DFT results

Crystal; Space group; System; Functional; Remark; Result
Mg3Ir2RhGa3; P-62m; (10-10) surface plane, 18.8 Å film; PBEsol; -; electron work function 4.2 eV
Fe3CoNi8; Cmmm; neutral iron-site vacancy (V_Fe) (next to 1 Co and 11 Ni), 24-atom cell, from the pure elements; PET-OMat-S (machine-learned potential); -; energy of formation 1.8 eV
Ti3MoGa2; P4/mmm; -; PBEsol; -; "N(E) within ~0.2 eV of E_F 0.577 states/eV per atom; Voigt–Reuss–Hill shear modulus 50.69 GPa; Young's modulus (Voigt–Reuss–Hill average) 136.0 GPa; second-order elastic constant C11 196.9 GPa; second-order elastic constant C12 142.7 GPa; second-order elastic constant C13 103.7 GPa"
BaCaCuO3; C2/m; -; SevenNet-l3i5 (machine-learned potential); -; K_0 90 GPa
MnFeAl4; P4/mmm; (101) surface plane, 8.5 Å film; PBEsol; doubtful; "N(E) within ~0.2 eV of E_F 0.669 states/eV per atom; spin polarization near the Fermi level -4.33 %; highest spin moment of any atom 2.703 Bohr magnetons"
MgCd2O3; Cc; (010) surface plane, 15.6 Å film; HSE06; -; "avg. NN distance r_NN 2.016 Å; film thickness (nucleus to nucleus) 14.06 Å; shortest interatomic distance 1.871 Å"
CoPd5; R32; -; PBEsol; -; "N(E) within ~0.4 eV of E_F 1.414 states/eV per atom; spin polarization near the Fermi level -47.57 %; highest spin moment of any atom 2.203 Bohr magnetons"
CaRuPb2O6; P21/c; neutral lead-site vacancy (V_Pb), 40-atom cell; N12; -; "N(E) within ~0.4 eV of E_F 0.371 states/eV per atom; spin polarization near the Fermi level 26.37 %; net μ_spin per cell 5.624 Bohr magnetons; highest spin moment of any atom 1.065 Bohr magnetons"
Ge3Se2Te; P21/m; S substituting for Te, 1 in 8; LDA; doubtful: it includes the strain energy of another functional's geometry; substitution energy E_sub -0.5 eV
CaLa2Cu4Si4; Immm; neutral Si vacancy (3-fold site), 33-atom cell, from the pure elements; N12; doubtful: it includes the strain energy of another functional's geometry; energy of formation 2.3 eV
CsAg3Br6; P1; neutral interstitial silver (Ag_i), 30-atom cell; HSE06; doubtful: a missing or small moment may come from starting with too little spin, or none; calculated electronic gap between occupied and empty levels 0.000 eV
Zn3SSe2; I-4m2; -; HSE06; -; "unit-cell parameter a 3.967 Å; unit cell dimension c 16.82 Å; volumetric mass density 4.846 g/cm³; avg. NN distance r_NN 2.416 Å; shortest interatomic distance 2.375 Å"
PtTeSe4; -; isolated sheet; HSEsol; -; ionization energy 5.5 eV
Heusler TiPd2Al; Fm-3m; (110) surface plane, 10.9 Å film; HSE06; -; electron work function 4.2 eV
CsTlTeSe2; C2/m; -; HSE06; -; calculated band gap E_g 0.0 eV
TlCrO2Cl2; Pmm2; isolated sheet, 1 layer; rVV10; -; highest spin moment of any atom 2.526 Bohr magnetons
RuRh2Co; P4/mmm; -; WC; -; calculated band gap E_g 0.0 eV
ordered Sr2Zn0.5Cd0.5Ge2OS6; P-4; -; HSE06; -; atomic volume 24 Å³/atom
Ti4W; P21/m; (001) surface plane, 6.9 Å film; HSE06; -; N(E) within ~0.2 eV of E_F 0.912 states/eV per atom
CeFeGe3; Fmm2; -; r2SCAN; doubtful: the average over energy may be far from the value at the Fermi level itself, and can even change the other way; N(E) within ~0.4 eV of E_F 1.499 states/eV per atom
Ra2SrPo3; P-3m1; (10-10) surface plane, 8.7 Å film; r2SCAN; -; EA 3.0 eV
Sb5Se8; F-43m; substitutional sulfur impurity at the selenium site (S_Se) (3-fold site), 1 in 32; r2SCAN+SOC; doubtful: the cells may differ in a second way, such as a distortion that only some of them made, so their differences needn't come from the stated change; N(E) within ~0.4 eV of E_F 0.193 states/eV per atom
TiRhPtZn; I-4m2; (100) surface plane, 10.0 Å film; HSE06; doubtful: it includes the strain energy of another functional's geometry; surface formation energy 2.4 J/m^2
VRh3; Pm-3m; Ti substituting for V, 1 in 8; r2SCAN+SOC; -; substitution energy E_sub -1.2 eV